compound	functional	remark	reaction energy (each species adsorbed separately) [eV]
CoH(PF3)(a) → Co(PF3)(a) + H(a) on the Co(0001) facet	optB88-vdW//rev-vdW-DF2	this method puts whole depositions too far uphill; a ligand is bound by another atom than usual; a bond is so stretched that an adsorbate may be little more than its pieces	-0.16